When an As vacancy near the interface of pseudomorphic In0.5Ga0.5As on InP(001) (9.6 Å into the In0.5Ga0.5As from interface 2, at a site bonded to 2 Ga + 2 In) is calculated with TASK (remark: one site in one model; the defect moves or rebonds away from this site; not converged with the cell's size; the same calculation in HSE06 missed its lab check), the effective correlation energy U (charge -2) is -0.16 eV. When near-interface N_O in an a-Al₂O₃/a-InGaZnO₄ stack (layer: amorphous Al₂O₃, distance from interface 2: 5.2 Å, bonded atoms: 3 Al) is calculated with DFT-HSE06 (remark: one site in one model; a nearby site is lower; a lower state of another sort isn't counted; includes a wider rearrangement of the stack; not converged with the cell's size; an unsure charge correction; this method missed its lab check), the effective correlation energy U (charge +4) is 1.66 eV and the effective correlation energy U (charge +3) is -1.22 eV. We ran HISS on O_i defect in amorphous In-Ga-Zn oxide, cation ratio In:Ga:Zn = 1:3:6 (at a site where it rests at charge 0 as a peroxide ion, with O bonded to Ga at 1.94 Å, Ga at 1.97 Å, Zn at 2.35 Å, and O bonded to Zn at 2.06 Å, Zn at 2.32 Å, Zn at 2.49 Å) (remark: a learned potential made the glass; not checked against measurements, and a related check on crystals missed; a single hole may be bound too weakly; one site in one model; a lower form of another sort isn't counted) and found that its effective correlation energy U is -0.64 eV. We ran DFT-r2SCAN on an In vacancy close to the interface between Al₂O₃ and the cation-terminated (001) surface of In₀.₅Ga₀.₅As (6.4 Å into the In0.5Ga0.5As from interface 2, the lower cation-terminated (001) face of In0.5Ga0.5As against Al2O3, at a site bonded to 4 As) (remark: one site in one model; the same calculation in HSE06 missed its lab check) and found that its effective correlation energy U (charge -2) is 0.37 eV.